zinc-blende GaAs in F-43m, Cr on Ga's site, charge 0, spin 3/2, about C3v symmetry, nucleus: As with 3 Ga at 2.44 to 2.47 Å and 1 Cr at 2.46 Å, 2.46 Å from the atom with the most spin, mean of 3 alike by DFT-HSE06 => ⁷⁵As nuclear quadrupole coupling constant -44.8 MHz, asymmetry parameter η 0.05, local spin population from Voronoi analysis -0.145 electrons, s-orbital spin population in the atom's PAW sphere -0.009 electrons, p-projected spin magnetization within the atom's PAW sphere -0.102 electrons, atomic d spin population ρd (PAW sphere) 0.007 electrons